Computed values

With WC, we obtain for AgAu4Sn (C2/m) (remark: doubtful: it includes the strain energy of another functional's geometry) an energy of mixing from Ag5Sn and Au5Sn in the C2/m structure of -28.63 meV/atom.